Compound & Space group & Functional & Layer net moment [μB per formula unit] & Layer thickness between outermost nuclei [Å] & Layer spacing in the crystal [Å] & Shortest contact between layers [Å] \\
\hline
C₁₁H₉CeN₂O₇ & No. 2 & r2SCAN+rVV10 & 1 & 11.71 & 8.76 & 1.70 \\